First-principles data

bare Ru(0001) slab, reaction HfCp(NMe2)3 → C11H22HfN3* + H* (by C-H scission; HfCp(NMe2)3 = (cyclopentadienyl)tris(dimethylamido)hafnium) at a full inhibitor layer of acetylacetone (enol) (bound by Hacac → C5H7O2* + ½ H2; 2.5 per nm²), 1.57 nm² cell | r2SCAN+rVV10 (remark: the inhibitors move aside, over an unknown barrier) | reacting C-H distance at the transition state 1.67 Å | reacting H-Ru distance at the transition state 2.10 Å | reacting C-Ru distance at the transition state 2.47 Å